Q: What does SevenNet-l3i5 (machine-learned potential) give for BaAu2SnS4 in I222?
A: The volume is 28.0 Å³ per atom.

Q: What does PBEsol give for tetragonal Ag3BaY2 in P4/mmm, tetragonal?
A: The volume is 25.5 Å³ per atom.